Computed values

r²SCAN+rVV10 predicts that Ba₂₀As₁₁ (P-1, No. 2) has an electron occupation of the 5p subshell per barium atom of 6.0, an occupied Ba 5p band centre relative to E_F of -14.50 eV, an electron occupation of the 4s subshell per arsenic atom of 1.8, an occupied As 4s band centre relative to E_F of -10.08 eV, an electron occupation of the 4p subshell per arsenic atom of 4.9 and an occupied As 4p band centre relative to E_F of -2.18 eV.
r2SCAN meta-GGA predicts that Hf₂C (Fd-3m, No. 227) has a shear modulus of 78.3 GPa, a Young modulus of 201 GPa, a Poisson's coefficient ν of 0.28, a mass density of 12.4 g/cm3, a bulk modulus −V(∂P/∂V) of 153 GPa and a universal anisotropy index A^U of 1.6.